LiBr (P63/mmc), -3% biaxial strain in the (10-10) plane, other dimensions held
functional: GLLB-SC
calculated minimum direct band gap: 8.459 eV
measured: unstrained LiBr (Fm-3m): band gap = 7.9 eV

Ga2HgS4 (I-4), constrained to the HgGa2Se4 lattice
functional: PBE+D3(BJ)
calculated minimum direct band gap: 1.395 eV
measured: unstrained Ga2HgS4 (I-4): smallest direct gap = 2.84 eV

BaO6BrCl (Cc), (010) plane strained biaxially by +1.6%
functional: PBE+D3
calculated minimum direct band gap: 3.990 eV

Al4GaAs5 (Imm2)
functional: HSE06@PBE
calculated minimum direct band gap: 2.111 eV

ScYO3 (R3c), constrained to the YLuO3 lattice
functional: DFT-HSE06
calculated minimum direct band gap: 6.090 eV

Zr2PbBaO6 (Pmm2), (001) plane strained biaxially by +1%
functional: HSE06@PBE
calculated minimum direct band gap: 4.791 eV

TiZrBa2O6 (P4/mmm), (100) plane strained biaxially by +2%
functional: DFT-PBE
calculated minimum direct band gap: 2.198 eV

AlGaIn2O6 (P-6m2), (0001) plane strained biaxially by -3%
functional: HSE06@PBE
calculated minimum direct band gap: 3.736 eV